Simulation summary

Crystal & Space group & Functional & Median ħω of optical transitions [eV] \\
\hline
krypton & P63/mmc, #194 & r2SCAN+D3(BJ) & 13.61 \\